Calculations on α-hexaboron monoxide with SCAN yield a second-order elastic constant C33 of 493 GPa, a second-order elastic constant C44 of 188 GPa and a second-order elastic constant C66 of 243 GPa.